{"compound": "wurtzite AlN", "space_group": "P63mc", "system": "Tc on Al's site, charge -1, spin 5/2, about C3v symmetry, nucleus: Al with 4 N at 1.84 to 1.90 Å, 3.15 Å from the atom with the most spin, mean of 3 alike", "method": "PBEsol on HSE06 geometries", "²⁷Al nuclear quadrupole coupling constant (NQCC) [MHz]": -2.51, "integrated spin magnetization in the atom's Voronoi volume [electrons]": 0.019}